Computed values

According to GGA-PBEsol, the band of the C-H stretch of CH2 bonded to C and N (the lower in wavenumber of 2 such; 5 modes per cell) at the reacting site after the step N-H* + Hf(NEtMe)4 → N-Hf(NEtMe)3* + HNEtMe on alpha-cristobalite SiO2 (101) surface carrying 4.9 × 10¹⁴ NH2/cm² (1.6 nm² surface cell) (remark: one of several forms of this termination; the product may have lower forms) has a mean internuclear distance r of the bonds taking part in the stretch of 1.115 Å.
At the rev-vdW-DF2 level, the band of the Si-H stretch of SiH bonded to three Si (one mode per cell) at the reacting site after the step SiH3CH3(g) → SiH2CH3* + H* (at neighbouring atoms of two dimers in one row (bare Si and bare Ge)) on clean Si(001)-2×1 (2.4 nm² cell) (remark: the product may have lower forms) shows a mean internuclear distance r of the bonds taking part in the stretch of 1.509 Å.